Simulation summary

crystal, space group, case, method, remark, result
"freestanding ZrO2 membrane with (111) faces and 6 cation layers, derived from the polar oIII polymorph (Pca2_1)", -, "polar axis c, bare", r2SCAN on r2SCAN+rVV10 geometries, not checked against measurements; includes the effect of the field from its faces' net charge, "surface excess energy per unit area relative to the parent crystal, averaged over both sides 1.375 J m-2; relative energy ΔE referenced to monoclinic P21/c bulk 377.3 meV per cation"
amorphous TiO2 with 4.1×10¹⁴ OH/cm², -, "reaction [C2H3O2]* + HfCl4 → Cl* + [C2H3O2]HfCl3* at a full inhibitor layer of acetic acid (bound by AcOH + OH* → C2H3O2* + H2O; 4.1 per nm²), less one molecule per cell,, 1.46 nm² cell, gas at 10 Pa", transition-state theory on r2SCAN+rVV10, "not checked against measurements; one patch of a glass that a learned potential made; the product can fall back, so it assumes a further step that takes 1 s; with estimated vibrations", "lg(r_net / s⁻¹) per site, competing pathways excluded, T = 150 °C 2.0; lg(r_net / s⁻¹) per site, competing pathways excluded, T = 250 °C 0.2; lg(r_net / s⁻¹) per site, competing pathways excluded, T = 350 °C -2.0"
CH2CHCH2* on Al/Co-terminated CoAl(110), -, -, optB88-vdW//rev-vdW-DF2, the same calculation in rev-vdW-DF2 missed its lab check, formation energy relative to CH4(g) and H2(g) 2.03 eV
the reaction Ru(CH3)Cp(CO)2(g) → Ru(s) + 5 C(s) + CO2(g) + 2 CH4(g), -, -, r2SCAN+rVV10//rev-vdW-DF2, "this method missed its lab check, putting depositions too far uphill", "reaction energy without zero-point or thermal corrections -3.68 eV; free energy change of the reaction at 200 °C, 1 bar of each gas -4.64 eV; free energy change of the reaction at 300 °C, 1 bar of each gas -4.83 eV; free energy change of the reaction at 400 °C, 1 bar of each gas -5.00 eV"
"monoclinic ZrO2 (P21/c) alloyed with Y and W at 12.5% and 6.25% of the metal sites, respectively", -, "stress-free, one quasi-random Zr26Y4W2O64 cell", DFT-r2SCAN, not checked against measurements, minimum pseudocubic lattice parameter 5.177 Å; intermediate pseudocubic lattice constant 5.243 Å; length of the longest pseudocubic cell edge 5.346 Å
hafnon (HfSiO4), -, "vacancy on the Hf sublattice, charge +2, spin 1, about C2 symmetry, nucleus: O with 1 Si at 1.70 Å and 1 Hf at 2.34 Å, with the most spin, mean of 2 alike", DFT-HSE06, the state is in doubt, smallest-magnitude principal value of the ¹⁷O hyperfine tensor 42.7 MHz; oxygen-17 hyperfine interaction tensor eigenvalue with the middle absolute value 43.8 MHz; ¹⁷O principal hyperfine coupling constant (largest in magnitude) -152 MHz; A_iso^core(¹⁷O) 55.0 MHz
4H-SiC(0001) with 1 ML of OH (one atop each surface Si), -, "reaction O-H* + RuO4 → O-RuO3(OH)*, 0.98 nm² cell", HSE06-D3(BJ)//r2SCAN+rVV10 with a ωB97M-V cluster correction, r2SCAN+rVV10 missed its lab check on barriers; a higher saddle may lie on the way; on the hexagonally stacked one of this polytype's two terraces; the path was followed in a higher electronic state, apparent activation energy relative to the separated reactants 1.38 eV
Ru(PF3) adsorbed on the Ru(0001) surface, -, -, optB88-vdW//rev-vdW-DF2, the same calculation in rev-vdW-DF2 missed its lab check; a bond is so stretched that an adsorbate may be little more than its pieces; a ligand is bound by another atom than usual, "formation energy relative to Ru(s), HF(g), PH3(g) and H2(g) -2.04 eV"
hydrogenated amorphous carbon with 36 atomic percent hydrogen (simulated as C96H54), -, "reaction C=C + H2O → C(OH)-CH of one molecule with one C=C bond, at one 1.33 Å bond picked as typical, with the attacked C bonded to 3 C, and the double bond's other C to 3 C at angles of 108° and 125° to the bond, before the molecule comes", r2SCAN+rVV10, the glass is a bond-switching model, net charge on the attacked C by Bader partitioning -0.20 e; Bader charge of the double bond's other C 0.09 e
the Sc adatom on Sc/Si-terminated CrB-type ScSi(001), -, ideal cut, DFT-PBEsol, the same calculation in r2SCAN missed its lab check on pure metals' adatoms; uses lower magnetic states in which it wasn't relaxed, "barrier height for migration along the [100] direction 1.20 eV; diffusion activation energy parallel to [100], including the defect formation energy, for the stoichiometric crystal at 300 °C 2.60 eV; diffusion barrier Em perpendicular to [100] 1.94 eV; total activation energy of diffusion (E_form + E_mig), direction perpendicular to [100], stoichiometric crystal at 300 °C 3.34 eV"
CoSi, P213, "free-standing 2.41 nm thick (100) film, 44 atomic layers, both faces Co/Si-terminated and cut 0.87 Å above the next Co/Si layer, 300 K, current along the less conductive in-plane <100> axis", RPBE on rescaled r2SCAN geometries, not checked against measurements; functionals differ widely on its moments, ballistic conductance per unit width 4.87 G₀/nm; area-normalized ballistic conductance 0.154 ×10¹⁵ S/m²; ballistic conductance per unit area relative to bulk 2.04; electrical conductivity normalized to the bulk value for the same constant relaxation time 1.70; majority-spin ballistic conductance fraction G_maj/(G_maj + G_min) 59 %
clean Si(100)-p(2×2) surface with asymmetric dimers, -, "C atom (bonded to H and C, and to Si of the surface; one of 2 alike) of intact adsorbed C2H2, coverage 0.85 per nm²", HSE06 ΔSCF on r2SCAN+rVV10 geometries, "less sure, as electrons probably drifted into a level that the hole pulls down", carbon 1s ionisation energy referred to the adsorbate-free surface's vacuum level after calibration against a single measured line 288.83 eV
N vacancy near the interface of pseudomorphic Al0.5Ga0.5N on GaN(0001), -, "1.0 Å into the Al0.5Ga0.5N from interface 1, the Ga face, (0001), of GaN against Al0.5Ga0.5N, at a site bonded to 1 Al + 3 Ga", HISS, one site in one model; shallow levels aren't counted, thermodynamically stable charge state for EF at the GaN valence band maximum 3 e; stable charge state at the CBM of GaN -1 e
monoclinic Hf0.5Zr0.5O2 (P21/c), -, "clamped to the polar phase's (001) plane at -1% biaxial strain, in its own lowest orientation, one quasi-random Hf16Zr16O64 cell", r2SCAN+rVV10, not checked against measurements, total energy relative to the ferroelectric orthorhombic (Pca2_1) film -31.8 meV per formula unit
Y3Cu4Sn4, #71, "r2SCAN structure, axes a < b < c", DFT-HSE06, -, "ρλ along the a axis at constant λ 24.0 ×10⁻¹⁶ Ω m²; resistivity–mean free path product for transport along b, constant-λ approximation 37.0 ×10⁻¹⁶ Ω m²; c-axis ρ₀λ figure of merit in the constant-mean-free-path approximation 48.5 ×10⁻¹⁶ Ω m²; ρ·λ (constant-MFP model, with ρ taken as 3/Tr σ) 33.6 ×10⁻¹⁶ Ω m²"
"In-Ga-Zn oxide (amorphous, 3:1:2 metal atomic ratio)", -, "96 O atoms, defect-free, quenched sample 3", r2SCAN with semicore states, such values missed their lab check; a learned potential made the glass, ¹⁷O C_Q magnitude averaged over all sites 3.20 MHz; ⟨abs(C_Q)⟩ of ¹⁷O over the 36 sites with 3 metal–O bonds each 4.52 MHz; ⟨abs(C_Q)⟩ of ¹⁷O over the 60 sites with 4 metal–O bonds each 2.40 MHz
conversion of Cl2 and SiF2(SiH3)2 to SiF2Cl(SiH3) and SiH3Cl in an aqueous medium, -, "undissociated molecules at 1 mol/L in pure water, no explicit solvent", r2SCAN-D4/SMD//B3LYP-D4, checked against only a few measurements, ΔG at 25 °C -383.3 kJ mol⁻¹
"In-Ga-Zn oxide (amorphous, 10:1:1 metal atomic ratio)", -, "O atom (bonded to 4 In; 3.97 Å from the defect) at interstitial H (charge -1; as a hydroxyl; nearest metals In at 2.4 Å, In at 2.5 Å, In at 2.5 Å, In at 2.6 Å and In at 3.1 Å)", HSE06 on r2SCAN geometries, "such values missed their lab check; a learned potential made the glass; it may ionize in a larger cell; metals trap two of the electrons, and in HSE06 such forms are almost never as stable as charge +1; includes a lasting rearrangement of the glass", ¹⁷O quadrupole coupling constant (C_Q) 3.99 MHz
single Au atom on freestanding monolayer 1H-WSe2 with a V_W defect, -, at the transition state for passing through, r2SCAN+rVV10, -, "z − z_mid, with z_mid the mid-plane of the sheet 0.37 Å; net atomic charge of Au from Bader analysis -0.02 e; m_Hirshfeld(Au) 0.06 Bohr magnetons; net magnetic moment (spin) 1 Bohr magnetons; closest Au–Se distance 2.53 Å; closest Au–W distance 2.91 Å"
"W-substituted SnO2 (P42/mnm, 3.12% of the Sn sublattice, dopant concentration 8.6×10²⁰ cm⁻³)", -, "periodic array of neutral dopants, at the undoped r2SCAN lattice, no spin-orbit coupling", LAK on r2SCAN geometries, the same calculation in HSE06 missed its lab check; the Fermi level is uncertain, EF relative to the VB edge 3.304 eV; upward shift of the absorption onset energy 1.276 eV
AlMe3 adsorbed on a free monolayer of h-BN, -, "coverage 0.74 per nm², intact", rev-vdW-DF2//r2SCAN+rVV10, "not checked against measurements; counts from the monomer, though the vapour can be largely dimers", adsorption energy (negative if bound) -0.52 eV
the aqueous equilibrium [Ni(C2H4NO2)(H2O)4]⁺ + C2H4NO2⁻ ⇌ [Ni(C2H4NO2)2(H2O)2] + 2 H2O, -, "ligand, in any protonation state: glycinate", r2SCAN-D4/SMD//B3LYP-D4 with no outer waters, the same calculation in ωB97M-V/SMD missed its lab check; the method's mean absolute error on like measurements is 8.8 log units, base-10 logarithm of the binding constant K at 25 °C 11.1
the gas-phase protolysis WOCl4 + HCOOH → WO(HCOO)Cl3 + HCl, -, -, PBE0-D3(BJ)//ωB97X-D3(BJ), the same calculation in ωB97M-V missed its lab check on activation energies; the saddle lies below the separated products, enthalpy of the singlet transition state relative to the separated reactants at 298 K -4.2 kJ mol⁻¹
reduced-density amorphous InGaZnO4 (ρ = 5.24 g cm⁻³), -, "In atom (with a share of the trapped electrons; neighbours O at 2.06, 2.09 and 2.25 Å; nearest metal In at 2.76 Å; 2.13 Å from the defect) at an O vacancy holding one H (charge -1; as H on metal; the missing O was bonded to 2 In and 2 Zn; nearest metals In at 1.5 Å, In at 2.1 Å, Zn at 2.5 Å, Zn at 2.6 Å and Ga at 3.9 Å)", DFT-r2SCAN, "a learned potential made the glass; metals trap two of the electrons, and in HSE06 such forms are almost never as stable as charge +1", excess s-electron population in the atomic sphere over that of the same atom in the absence of the defect 0.13
m-HfO2 (space group P21/c) with uncompensated oxygen vacancies at 4.69% of oxygen sites, -, "stress-free, Hf32O61 cell", DFT (LDA), not checked against measurements, "one third of the trace of the static dielectric tensor at fixed strain 18.1; mean optical dielectric constant 5.77; ε_min^S (static, smallest principal value) 14.6; intermediate principal component of the static permittivity tensor (clamped) 18.8; largest principal static εr at constant strain 20.9"
"In-Ga-Zn oxide (amorphous, 1:4:1 metal atomic ratio)", -, "Ga atom (neighbours O at 1.83, 1.85, 1.86 and 1.86 Å; nearest metal Zn at 2.77 Å; 2.6 Å from the defect) at interstitial H (charge 0; as H on metal; nearest metals Zn at 1.7 Å, Ga at 2.1 Å, Ga at 2.6 Å, Ga at 2.7 Å and Ga at 3.1 Å)", LAK on r2SCAN geometries, a learned potential made the glass; the isotropic part lacks core polarization; this form is never the stable one in HSE06, ⁶⁹Ga isotropic hyperfine coupling constant -26.6 MHz; ⁶⁹Ga principal hyperfine coupling (smallest in magnitude) -25.7 MHz; intermediate-magnitude principal component of the gallium-69 hyperfine interaction -26.1 MHz; principal ⁶⁹Ga HFCC (largest in magnitude) -27.9 MHz
a-SiO2 surface at a coverage of 4.1 OH/nm², -, "band of the bend of OH bonded to Si (mixed with the Si-O stretch of OH bonded to Si; motion of the slab's own bonds; the higher in wavenumber of 2 such; one mode per cell) at the reacting site after the step O-H* + O-SiMe2(NMe2)* → (O)2SiMe2* + HNMe2 (earlier: SiMe2(NMe2)2 binds at O-H and loses NMe2 as HNMe2), 1.5 nm² cell", DFT-PBEsol, "such values missed their lab check in r2SCAN+rVV10; one small patch, and a learned potential made the glass; the product may have lower forms", harmonic frequency ω 1046 cm⁻¹
"bare tetragonal W2N(001), of the β-Mo2N type", -, "reaction RuO4 → RuO3* + O*, 1.46 nm² cell", RPBE//r2SCAN+rVV10, not checked against measurements; a structure isn't fully relaxed; its electronic state is in doubt; other bonds change too; the product is barely a minimum; the slab has a lower form, "ΔE, separated reactants → adsorbed products -7.34 eV"
amorphous form of In2O3, -, "O atom (bonded to 3 In; 3.09 Å from the defect) at interstitial H (charge +1; as a hydroxyl; nearest metals In at 2.5 Å, In at 2.6 Å, In at 2.9 Å, In at 3.1 Å and In at 3.3 Å)", DFT-r2SCAN, such values missed their lab check; a learned potential made the glass; the structure isn't a minimum in HSE06, ¹⁷O quadrupole coupling constant (C_Q) -2.05 MHz; EFG asymmetry parameter η 0.63
gaseous GaCl2(NiPr2), -, -, PBE0-D3(BJ), -, "Ga-Cl bond distance, center to ligand 2.127 Å; Ga-N bond distance, center to ligand 1.790 Å; intrinsic atomic orbital (IAO) charge of the central Ga atom 0.83 e; Bader charge of the central Ga atom 1.61 e"
superlattice built from repeated rutile TiO2/SnO2 (001) bilayers, -, "5 and 1 cation planes in turn, stress-free, space group Cmcm", DFT-PBEsol, not checked against measurements; the rutile cell can't hold a distortion that may lower it, "minimum Γ-point optical phonon wavenumber (36-atom cell, without LO/TO splitting) 43 cm⁻¹; highest optic-mode wavenumber at the Brillouin-zone centre (cell of 36 atoms, LO–TO splitting omitted) 785 cm⁻¹"
bare W(110), -, "reaction HfCl4 → HfCl3* + Cl* at a full inhibitor layer of bis(dimethylamino)dimethylsilane (bound by SiMe2(NMe2)2 → SiC4H12N* + C2H6N*; 1.3 per nm²), 1.48 nm² cell", r2SCAN+rVV10, "not checked against measurements; the inhibitors move aside, over an unknown barrier", "ΔE, separated reactants → adsorbed products -1.31 eV"